DFT results

According to SevenNet-0 (machine-learned potential), monoclinic Co3 Ge2 Si2 (Cm) (remark: doubtful: the cell and its end members may not have kept one structure) has a mixing energy relative to Co₃Ge₄ and Co₃Si₄ in the C2/m structure of 2.999 meV per atom.

According to SevenNet-0 (machine-learned potential), Co3SiGe3 (Cm) (remark: doubtful: the cell and its end members may not have kept one structure) has a mixing energy relative to Co₃Ge₄ and Co₃Si₄ in the C2/m structure of -7.935 meV per atom.

At the RPA@r2SCAN level, monoclinic Co3 Ge1 Si3 (Cm) (remark: doubtful: the cell and its end members may not have kept one structure) shows a mixing energy relative to Co₃Ge₄ and Co₃Si₄ in the C2/m structure of 2.837 meV per atom.